Within r2SCAN, a vacancy of Zr in HfZrO4 (Pc) (polar orthorhombic phase, Hf and Zr in alternate (001) planes, charge -2, atom: Zr with 6 O at 2.00 to 2.27 Å, 3.8 Å from the defect) is found to have a QTAIM atomic charge of Zr in the ground state of 2.63 e and a shift in the QTAIM atomic charge of Zr from its value in the defect-free crystal of -0.04 e.